Computed values

Calculations on an F atom (bonded to Ti of the surface; F-surface Ti 1.77 Å) of reacted XeF2 (split into Xe (with no bond to the surface) and 2 × F (on Ti)) on bare anatase TiO2(101) (coverage 0.86 per nm²) with r²SCAN ΔSCF on r²SCAN+rVV10 geometries (remark: not checked against measurements; other products may be lower) yield a F 1s binding energy minus that of F bonded to Xe in gaseous XeF2 of -2.06 eV, a F 1s CLS in the initial-state approximation, relative to F bonded to Xe in isolated XeF2 molecules of -0.45 eV and a final-state effect on the F 1s core-electron binding energy shift from F bonded to Xe in gaseous XeF2 of -1.61 eV.

Calculations on an F atom (bonded to Sn; one of 4 alike) of gaseous tin tetrafluoride (SnF4) (isolated molecule) with all-electron r²SCAN ΔSCF on r²SCAN+rVV10 geometries yield a F 1s binding energy minus that of F bonded to H in gaseous HF of -1.39 eV.

With HSE06 ΔSCF on r²SCAN+rVV10 geometries, we obtain for an F atom (bonded to N; one of 3 alike) of intact adsorbed NF3 on HfO2(001) (monoclinic, fluorinated, bridging F: 7.6 nm⁻²) (coverage 0.95 per nm²) (remark: not checked against measurements; one of several forms of this termination; the surface is metastable, as it has a lower form; at best metastable, as a reacted form is lower; less sure, as electrons probably drifted into a level that the hole pulls down) a F 1s binding energy minus that of F bonded to N in gaseous NF3 of -0.41 eV.

Calculations on an F atom (bonded to Si of the surface; one of 2 alike) of reacted SF6 (split into F4S (with no bond to the surface) and 2 × F (on Si)) on (2×1)-reconstructed Si(100) surface with each dimer atom capped by one F (coverage 0.85 per nm²) with PBEsol ΔSCF on r²SCAN+rVV10 geometries (remark: not checked against measurements; other products may be lower) yield a F 1s binding energy minus that of F bonded to S in gaseous SF6 of -2.72 eV.

With RPBE ΔSCF on r²SCAN+rVV10 geometries, we obtain for an F atom (bonded to C; F-C 1.35 Å; one of 2 alike) of intact adsorbed hexafluorobutadiene on bare (0001)-oriented ruthenium surface (coverage 0.99 per nm²) (remark: not checked against measurements) an E_B(F 1s) plus adsorbate-free surface work function, minus E_B of F bonded to C in gaseous C4F6 (F–C 1.31 Å) of -3.74 eV.

Calculations on F on C's site next to Ga on Si's site in 4H-SiC [P63mc] (4H polytype, charge +2, on the Si site with 4 C at 1.89 to 1.90 Å and the C site with 4 Si at 1.89 Å, atom: F with 2 Si at 1.88 to 2.06 Å and 1 Ga at 2.36 Å, part of the defect) with HSE06 ΔSCF on r²SCAN geometries (remark: such values missed their lab check, which had only other elements) yield a F 1s binding energy minus that of fluorine substituting for carbon in charge state +1 of 0.61 eV.

With PBEsol ΔSCF on r²SCAN+rVV10 geometries, we obtain for an F atom (bonded to C of the surface) of reacted ClF3 (split into ClF (with no bond to the surface), CH3F (with CH3 from the slab, with no bond to the surface) and F (on Si)) on α-cristobalite SiO2(101) slab with 4.9 Si-bound CH3 per nm² of surface (coverage 0.61 per nm²) (remark: not checked against measurements; other products may be lower) a ΔBE F 1s vs. gaseous ClF3 reference averaged over 3 F atoms bonded to Cl of -1.69 eV.

With HSE06 ΔSCF on r²SCAN+rVV10 geometries, we obtain for an F atom (bonded to Cl, and to Mg of the surface; one of 2 alike) of intact adsorbed ClF3 on bare MgO(100) (coverage 0.71 per nm²) (remark: not checked against measurements; at best metastable, as a reacted form is lower; less sure, as electrons probably drifted into a level that the hole pulls down) a ΔE_B(F 1s) relative to gas-phase ClF3, F bonded to Cl at 1.71 Å of -3.18 eV.

Calculations on an F atom (bonded to Mo, and to Ga of the surface; F-Mo 2.10 Å, F-surface Ga 1.95 Å) of intact adsorbed MoF6 on clean (10-10)-oriented GaN surface (coverage 1.01 per nm²) with PBEsol ΔSCF on r²SCAN+rVV10 geometries (remark: not checked against measurements) yield a F 1s binding energy minus that of F bonded to Mo in gaseous MoF6 of -2.90 eV.

With HSE06 ΔSCF on r²SCAN+rVV10 geometries, we obtain for an F atom (bonded to In of the surface) of reacted ClF3 (split into ClF2 (on In and O) and F (on In)) on bare bixbyite In2O3(111) (coverage 0.56 per nm²) (remark: not checked against measurements; other products may be lower) a ΔBE F 1s vs. gaseous ClF3 reference averaged over 3 F atoms bonded to Cl of -4.29 eV.

Calculations on an F atom (bonded to 2 Zn of the surface) of reacted ClF3 (split into ClF2 (on O and Zn) and F (on Zn)) on fluorinated wurtzite ZnO(10-10) (F coverage 11.9 nm⁻²) (coverage 0.75 per nm²) with PBEsol ΔSCF on r²SCAN+rVV10 geometries (remark: not checked against measurements; the surface is metastable, as it has a lower form; other products may be lower) yield a ΔBE F 1s vs. gaseous ClF3 reference averaged over 3 F atoms bonded to Cl of -2.00 eV.

Calculations on an F atom (bonded to W; one of 3 alike) of intact adsorbed WF6 on monoclinic ZrO2(-111) hydroxylated to 4.5 bridged OH groups/nm² (coverage 0.75 per nm²) with PBEsol ΔSCF on r²SCAN+rVV10 geometries (remark: not checked against measurements; a bond of the surface opens; less sure, as electrons probably drifted into a level that the hole pulls down) yield a F 1s binding energy minus that of F bonded to W in gaseous WF6 of -3.44 eV.